| crystal | symmetry | case | functional | remark | result |
|---|---|---|---|---|---|
| CsLiMnTe2 | I-4m2 | Ga substituting for Mn, 1 in 5 | HSE06 hybrid DFT | not the ground state | substitution energy 1.39 eV |
| orthorhombic CdHg₄S₂Se₃ | Imm2 | (010) slab, 8.5 Å thick | HSE06 hybrid DFT | - | computed smallest valence-to-conduction band gap at the same k-point 1.452 eV |
| orthorhombic La₂PtAs | Cmcm | (110) slab, 8.1 Å thick | DFT (PBEsol) | - | specific surface energy 1.13 J/m2 |
| BaRuIn3 | Pm-3m | - | r2SCAN meta-GGA | - | density of states within about 0.4 eV of the Fermi energy 0.506 states/eV per atom |
| trigonal HgZn₅S₆ | P3m1 | neutral Hg on the Zn site (site 4 of 5), 48-atom host supercell, chemical potentials taken from the elemental phases | r2SCAN meta-GGA | doubtful: it includes the strain energy of another functional's geometry | ΔEf 1.77 eV |
| MgBeSe2 | P3m1 | (11-20) surface, 11.6 Å film | r2SCAN meta-GGA | - | specific surface energy 0.31 J/m2 |
| Ta4Co5 | I4/mmm | (100) surface, 8.0 Å film | r2SCAN meta-GGA | - | computed energy gap 0.00 eV |
| triclinic Ti₈FeCo₃In₄ | P1 | - | HSE06 hybrid DFT | doubtful: it includes the strain energy of another functional's geometry | E_form -0.10 eV per atom |